Simulation summary

When the surface step CHCHCHCHCC* + O* → CCHCHCHCC* + OH* on the (100) face of rhodium is calculated with RPBE//rev-vdW-DF2, the activation barrier from the separately adsorbed reactants is 0.89 eV.